Calculated properties

Task: estimate the GAM result for the (1 0 0) surface plane of In5Au3Sb (space group Imm2) (9.3 Å thick).
Answer: vacuum work function 4.1 eV

Task: estimate the r²SCAN+rVV10 result for the (0 1 0) surface plane of In2Ni2Ca (space group C2/m) (8.0 Å thick).
Answer: vacuum work function 3.9 eV

Task: estimate the HSEsol+SOC result for the (0 1 0) surface plane of Al5GaLa2 (space group Amm2) (13.2 Å thick).
Answer: vacuum work function 3.5 eV

Q: What does HSE03 give for a slab cut parallel to the (100) plane of Ag6Pt5 (~9 Å slab cut parallel to {211} of the cubic parent structure, with Pd occupying the outermost Pt sites)?
A: The vacuum work function is 4.7 eV.

Q: What does LDA give for the (1 0 0) surface plane of IrHf2 (space group I4/mmm) (6.5 Å thick)?
A: The vacuum work function is 3.3 eV.

Q: What does r²SCAN give for the (1 1 0) surface plane of AlCuPt (space group F-43m) (6.1 Å thick)?
A: The vacuum work function is 4.5 eV.

Q: What does HSE06 give for the (11-20) surface plane of Mo3W2Nb4 (space group P-3m1) (9.0 Å thick)?
A: The vacuum work function is 4.6 eV.

Q: What does optPBE-vdW give for the (1 0 0) surface plane of RhCoBaGe2 (space group I-4m2) (8.1 Å thick)?
A: The vacuum work function is 3.6 eV.

Task: estimate the HSEsol result for the (11-20) surface of CoWP2 (space group P63/mmc) (8.2 Å film).
Answer: vacuum work function 5.1 eV

Task: estimate the HSE06 result for the (1 1 0) surface plane of rutile MoO2 (space group P42/mnm) (13.1 Å thick).
Answer: vacuum work function 4.6 eV
Experiment gives MoO2 (P21/c) a work function of 5.9 eV (photoemission spectroscopy).

Q: What does r²SCAN give for a slab cut parallel to the (10-10) plane of Au4Y2Mg3 (film thickness ~8 Å, plane indexed on the ordered lattice, Cu replacing the outermost Au atoms)?
A: The vacuum work function is 3.3 eV.

Q: What does BEEF-vdW give for a slab cut parallel to the (010) plane of Al7Ga2W2 (~12 Å thick, indexed on the ordered crystal's axes)?
A: The vacuum work function is 4.3 eV.